DFT results

| Formula | System | Theory | Remark | Burstein–Moss shift of the undoped host at the same electron concentration in the rigid-band approximation [eV] | Electron optical mass (pristine host, rigid-band model, same carrier concentration) [mₑ] | Unscreened plasma frequency ħω_p (rigid-band model of the undoped host, same electron density) [eV] |
|---|---|---|---|---|---|---|
| Si-doped InSb (F-43m, 4.5×10²⁰ cm⁻³, 3.12% of In sites substituted) | neutral dopants in a periodic supercell, lattice constants fixed at the undoped r2SCAN+rVV10 values, without SOC | TASK on r²SCAN geometries | the same calculation in HSE06 missed its lab check | 1.089 | 0.192 | 1.80 |
| Te-doped InSb (F-43m, 4.5×10²⁰ cm⁻³, 3.12% of Sb sites substituted) | neutral dopants in a periodic supercell, lattice constants fixed at the undoped r2SCAN+rVV10 values, without SOC | HSE06 on r²SCAN geometries | this method missed its lab check | 1.046 | 0.177 | 1.87 |